Crystal  Symmetry  Method  Result
Ba$_4$AuSe$_3$  Pmmm  r2SCAN+rVV10  PDOS(E$_F$) of barium 5d orbitals per eV per atom of Ba 0.72; PDOS(E$_F$) of gold 5d orbitals per eV per atom of Au 0.027; PDOS(E$_F$) of selenium 4p orbitals per eV per atom of Se 0.056
Ba2Cu15Zn2  R-3m  r2SCAN meta-GGA  PDOS(E$_F$) of barium 5d orbitals per eV per atom of Ba 0.60; PDOS(E$_F$) of copper 3d orbitals per eV per atom of Cu 0.086; PDOS(E$_F$) of zinc 3d orbitals per eV per atom of Zn 0.006
Pd2Au3Sn2  C2/m  r2SCAN meta-GGA  PDOS(E$_F$) of palladium 4d orbitals per eV per atom of Pd 0.16; PDOS(E$_F$) of gold 5d orbitals per eV per atom of Au 0.065; PDOS(E$_F$) of tin 5s orbitals per eV per atom of Sn 0.11; PDOS(E$_F$) of tin 5p orbitals per eV per atom of Sn 0.29
Y$_2$CoSi  P2$_1$/m  r2SCAN meta-GGA  PDOS(E$_F$) of yttrium 4d orbitals per eV per atom of Y 0.45; PDOS(E$_F$) of cobalt 3d orbitals per eV per atom of Co 0.59; PDOS(E$_F$) of silicon 3p orbitals per eV per atom of Si 0.20
MgTi4AlN2  P-6m2  r2SCAN meta-GGA  PDOS(E$_F$) of titanium 3d orbitals per eV per atom of Ti 0.84; PDOS(E$_F$) of aluminum 3p orbitals per eV per atom of Al 0.12; PDOS(E$_F$) of nitrogen 2p orbitals per eV per atom of N 0.041
LaIn3  Pm-3m  r2SCAN meta-GGA  PDOS(E$_F$) of lanthanum 5d orbitals per eV per atom of La 0.66; PDOS(E$_F$) of lanthanum 4f orbitals per eV per atom of La 0.16; PDOS(E$_F$) of indium 5s orbitals per eV per atom of In 0.12; PDOS(E$_F$) of indium 5p orbitals per eV per atom of In 0.35
Ta$_2$W$_3$  P4/mmm  r2SCAN meta-GGA  PDOS(E$_F$) of tantalum 5d orbitals per eV per atom of Ta 0.38; PDOS(E$_F$) of tungsten 5d orbitals per eV per atom of W 0.46
Sr$_2$PdPt$_3$Bi$_4$  P$\bar{4}$m2  r2SCAN+rVV10  PDOS(E$_F$) of strontium 4d orbitals per eV per atom of Sr 0.39; PDOS(E$_F$) of palladium 4d orbitals per eV per atom of Pd 0.37; PDOS(E$_F$) of platinum 5d orbitals per eV per atom of Pt 0.34; PDOS(E$_F$) of bismuth 6s orbitals per eV per atom of Bi 0.060; PDOS(E$_F$) of bismuth 6p orbitals per eV per atom of Bi 0.51
MgPtZn  Amm2  r2SCAN meta-GGA  PDOS(E$_F$) of platinum 5d orbitals per eV per atom of Pt 0.14; PDOS(E$_F$) of zinc 3d orbitals per eV per atom of Zn 0.006
famatinite-type Cu$_3$SbSe$_4$  -  r2SCAN meta-GGA  PDOS(E$_F$) of copper 3d orbitals per eV per atom of Cu 0.20; PDOS(E$_F$) of antimony 5s orbitals per eV per atom of Sb 0.13; PDOS(E$_F$) of antimony 5p orbitals per eV per atom of Sb 0.026; PDOS(E$_F$) of selenium 4p orbitals per eV per atom of Se 0.27
Y$_2$IrAu  P4/mmm  r2SCAN meta-GGA  PDOS(E$_F$) of yttrium 4d orbitals per eV per atom of Y 0.47; PDOS(E$_F$) of iridium 5d orbitals per eV per atom of Ir 0.58; PDOS(E$_F$) of gold 5d orbitals per eV per atom of Au 0.079
La$_2$GaSn$_8$  P4/mmm  r2SCAN meta-GGA  PDOS(E$_F$) of lanthanum 5d orbitals per eV per atom of La 0.52; PDOS(E$_F$) of lanthanum 4f orbitals per eV per atom of La 0.15; PDOS(E$_F$) of gallium 4s orbitals per eV per atom of Ga 0.17; PDOS(E$_F$) of gallium 4p orbitals per eV per atom of Ga 0.21; PDOS(E$_F$) of tin 5s orbitals per eV per atom of Sn 0.061; PDOS(E$_F$) of tin 5p orbitals per eV per atom of Sn 0.43